According to SevenNet-l3i5 (machine-learned potential), Ti2N2O [I4/mmm] has a lowest optical phonon frequency at Γ (imaginary shown as negative) of 173.3 cm-1.
At the PBE level, Li2IrS3 [C2/m] (remark: doubtful: it relaxed to a cell whose proportions differ from the given one's by over 8%) shows a lowest optical phonon frequency at Γ (imaginary shown as negative) of -61.36 cm-1.
At the LDA level, CdI2-type nickel dioxide (+1.5% biaxial strain in the (0001) plane) shows a lowest optical phonon frequency at Γ (imaginary shown as negative) of 504.2 cm-1.
According to r2SCAN, ordered Hg0.25Zn0.75Te [P3m1] has a lowest optical phonon frequency at Γ (imaginary shown as negative) of 23.38 cm-1.
At the MACE-MPA-0 (machine-learned potential) level, W2TaGeSi5 [Cm] shows a lowest optical phonon frequency at Γ (imaginary shown as negative) of 112.4 cm-1.
At the PBE level, CsAu3Se2 [P-3m1] (-2.25% biaxial strain in the (10-10) plane) shows a lowest optical phonon frequency at Γ (imaginary shown as negative) of 25.69 cm-1.
According to rigid-ion Morse (force field), cuprite (dicopper oxide) (+3% uniaxial strain along [111]) has a lowest optical phonon frequency at Γ (imaginary shown as negative) of -28.75 cm-1.
According to MACE-MPA-0 (machine-learned potential), CoNi2Cu2 [I4/mmm] has a lowest optical phonon frequency at Γ (imaginary shown as negative) of 108.3 cm-1.